Relaxed structures from a DFT study of the reaction Rh(C2H4)2(acac)* + O* → Rh(C2H4)2* + CH3C(O)2CHC(CH3)O* on Rh(111) precovered with 7.6 O per nm²

They can include metastable forms and reference structures, such as a clean host or a free molecule. Learned potentials proposed many of the starting structures, and made any amorphous part.

A slab (O12Rh100), relaxed in rev-vdW-DF2 with the first 50 atoms held:
112
Lattice="13.4753 0 0 -6.7377 11.67 0 0 0 25" pbc="T T F"
Rh 0 1.556 6
Rh 2.695 1.556 6
Rh 5.39 1.556 6
Rh 8.085 1.556 6
Rh 10.78 1.556 6
Rh -1.347 3.89 6
Rh 1.348 3.89 6
Rh 4.043 3.89 6
Rh 6.738 3.89 6
Rh 9.433 3.89 6
Rh -2.695 6.224 6
Rh 0 6.224 6
Rh 2.695 6.224 6
Rh 5.39 6.224 6
Rh 8.085 6.224 6
Rh -4.043 8.558 6
Rh -1.347 8.558 6
Rh 1.348 8.558 6
Rh 4.043 8.558 6
Rh 6.738 8.558 6
Rh -5.39 10.892 6
Rh -2.695 10.892 6
Rh 0 10.892 6
Rh 2.695 10.892 6
Rh 5.39 10.892 6
Rh 1.348 0.778 8.2
Rh 4.043 0.778 8.2
Rh 6.738 0.778 8.2
Rh 9.433 0.778 8.2
Rh 12.128 0.778 8.2
Rh 0 3.112 8.2
Rh 2.695 3.112 8.2
Rh 5.39 3.112 8.2
Rh 8.085 3.112 8.2
Rh 10.78 3.112 8.2
Rh -1.347 5.446 8.2
Rh 1.348 5.446 8.2
Rh 4.043 5.446 8.2
Rh 6.738 5.446 8.2
Rh 9.433 5.446 8.2
Rh -2.695 7.78 8.2
Rh 0 7.78 8.2
Rh 2.695 7.78 8.2
Rh 5.39 7.78 8.2
Rh 8.085 7.78 8.2
Rh -4.043 10.114 8.2
Rh -1.347 10.114 8.2
Rh 1.348 10.114 8.2
Rh 4.043 10.114 8.2
Rh 6.738 10.114 8.2
Rh 2.695 0.002 10.346
Rh 5.391 0 10.33
Rh 9.449 2.335 10.348
Rh 8.074 9.329 10.348
Rh -0.002 0.001 10.391
Rh 10.778 0.015 10.355
Rh -1.345 2.344 10.374
Rh 1.336 2.339 10.383
Rh 4.039 2.35 10.356
Rh 6.743 2.347 10.354
Rh -2.686 4.678 10.377
Rh -0.007 4.665 10.365
Rh 2.685 4.668 10.386
Rh 5.389 4.678 10.356
Rh 8.094 4.668 10.365
Rh -1.342 6.996 10.369
Rh 1.345 6.991 10.39
Rh 4.041 7.002 10.405
Rh 6.735 7.004 10.392
Rh 9.427 7.002 10.366
Rh -2.709 9.323 10.375
Rh 0.01 9.323 10.353
Rh 2.703 9.329 10.358
Rh 5.386 9.342 10.394
Rh 1.362 11.667 10.351
Rh 2.753 1.53 12.518
Rh 8.032 1.523 12.513
Rh 5.391 1.565 12.508
Rh 9.402 3.844 12.537
Rh -1.32 8.646 12.518
Rh -5.324 10.926 12.547
Rh -2.646 10.928 12.509
Rh 0.003 10.904 12.51
Rh 4.059 3.798 12.574
Rh 6.776 3.81 12.56
Rh 8.166 6.167 12.635
Rh -2.703 6.312 12.613
Rh 1.267 8.601 12.576
Rh 6.792 8.638 12.645
Rh 2.604 10.95 12.581
Rh 5.379 10.926 12.614
Rh 0.066 1.517 12.665
Rh 10.719 1.56 12.693
Rh 1.369 3.835 12.653
Rh 2.7 6.213 12.747
Rh -0.056 6.271 12.653
Rh -4.01 8.604 12.696
Rh 5.469 6.189 12.813
Rh 4.025 8.582 12.762
Rh -1.386 3.894 12.921
O 1.296 5.423 13.837
O 3.925 10.249 13.829
O 12.159 0.756 13.856
O 0.128 3.017 13.921
O 10.533 3.107 13.924
O 4.061 5.239 13.866
O 6.884 5.265 13.879
O -1.412 5.618 13.925
O -4.025 7.014 13.908
O 2.521 7.878 13.861
O 5.506 7.855 13.895
O -5.334 9.524 13.894
